Simulation summary

Q: What does HSE give for interstitial Cu in 4H-SiC in P63mc (4H polytype, charge +1) (remark: from a small supercell, whose images affect the defect strongly)?
A: The distance from Cu to C (the 4 nearest C) is 1.96 Å, the stretching force constant between Cu and C (the 4 nearest C) is 10.2 eV/Å², the distance from Cu to Si (the 6 nearest Si) is 2.29 Å and the stretching force constant between Cu and Si (the 6 nearest Si) is 6.0 eV/Å².